Computed values

Within LDA, cubic GaSb (at p = 1 GPa) (remark: doubtful: the gap is so narrow that the bands may be inverted) is found to have a harmonic average of the effective mass of holes over crystal directions of 0.041 mₑ. Measurements on GaSb (F-43m) at ambient pressure find a hole mass of 0.4 m_e (approximate).
VCoSi (space group F4̄3m) was studied in PBEsol, where its harmonic average of the effective mass of holes over crystal directions equals 0.670 mₑ, its G_VRH equals 112.4 GPa, its E_Hill equals 285.9 GPa, its single-crystal elastic constant C11 equals 348.2 GPa and its single-crystal elastic constant C12 equals 139.9 GPa.
Within r2SCAN, Si₂N₂O (space group Cmc2₁) is found to have a harmonic average of the effective mass of holes over crystal directions of 2.373 mₑ.
Within PBEsol, antifluorite Li₂Te (space group Fm3̄m) is found to have a harmonic average of the effective mass of holes over crystal directions of 0.449 mₑ, a G_VRH of 18.77 GPa, an E_Hill of 45.84 GPa, a single-crystal elastic constant C11 of 48.21 GPa and a single-crystal elastic constant C12 of 16.98 GPa.